Simulation summary

Crystal; Symmetry; System; Theory; Remark; Largest spin moment on one atom [μB]
rhombohedral PtNiPb2O6; R3, No. 146; -; HSE12; not the ground state; 1.767
SrAgCrTe3; P21/m; (010) surface, 8.4 Å film; PBEsol; -; 3.136
(10-11)-oriented ilmenite-type NaMnCl3 surface; -; 16.2 Å thin film; PBEsol; doubtful: the result may have an error that comes from the set-up or the analysis; 4.436
(11-20)-oriented rhombohedral Ti3CrN4 surface; R-3m, No. 166; 5.9 Å thin film; HSE06; doubtful: the result may have an error that comes from the set-up or the analysis; 2.628